single interstitial Ti atom in a-HfAl2O5, total cell charge +1, mean over cells of the lowest-energy site by DFT (r2SCAN) (remark: this method missed its lab check; a learned potential made the glass; charge or spin leaves the guest in some cells) → shortest interatomic distance from Ti 1.95 Å